Crystal  Space group  Functional  Bulk modulus [GPa]
rhombohedral silver aluminum selenide AgAlSe₂  No. 166  r2SCAN  62